We ran DD-RSH-CAM on antimony substituting for gallium in ZnInGaO4 (zinc indium gallium oxide) (R3m) (remark: a further charge may be stable) and found that its most positive thermodynamically stable charge state is 2 e and its lower limit of the stable charge states is 0.00 e.